Calculated properties

Task: estimate the PBEsol result for the (110) surface of PdSn [Pnma] (8.3 Å film).
Answer: work function Φ 4.4 eV

Q: What does r2SCAN give for Nb5CrW4 [Cm]?
A: The mean atomic volume is 16 Å3/atom.

Task: estimate the r2SCAN result for the Zr$_{Lu}$ defect in hexagonal CsLuTe$_2$ [P6$_3$/mmc, hexagonal] (1 out of 8).
Answer: calculated widest DOS gap near the Fermi level E$_F$ 1.071 eV and calculated electronic gap between occupied and empty levels 0.000 eV

Task: estimate the r2SCAN result for hexagonal La$_2$AuZnSi$_2$ [P$\bar{6}$m2, hexagonal].
Answer: electronic density of states near the Fermi level (within about 0.4 eV) 0.614 states/eV per atom

Q: What does HISS give for triclinic Fe$_5$Co [P$\bar{1}$, triclinic]?
A: The calculated band gap is 0.0 eV.

Task: estimate the HSE06 result for the neutral C$_{i}$ defect in tetragonal Mo$_5$RuAl$_2$ [P$\bar{4}$m2, tetragonal] (relative to the pure elements, supercell of 32 atoms) (remark: doubtful: it includes the strain energy of another functional's geometry).
Answer: formation energy E$_f$ 2.7 eV

Q: What does TM give for the Cr$_{Co}$ defect in cubic TaCo$_2$ [Fd$\bar{3}$m, cubic] (1 out of 16) (remark: doubtful)?
A: The total spin magnetic moment of the cell is 4.022 μB and the maximum atom-resolved spin moment is 0.422 μB.

Task: estimate the HSE06 result for tetragonal HfNb$_2$CN$_2$ [I4mm, tetragonal] (remark: doubtful: it includes the strain energy of another functional's geometry).
Answer: formation energy -1.2 eV per atom